First-principles data

AlIn$_{2}$Ti$_{3}$ [P4/mmm, tetragonal] (cell parameters taken from Sc$_{3}$In$_{2}$Al) was studied in HSEsol, where its density of states within about 0.2 eV of the Fermi level equals 0.581 states/eV per atom.
GeSeSnTe [P2$_{1}$/m, monoclinic] (-1% uniaxial strain parallel to [010]) was studied in optB88-vdW, where its energy relative to the unstrained cell equals 0.396 meV/atom and its uniaxial stress, positive in tension equals -0.434 GPa.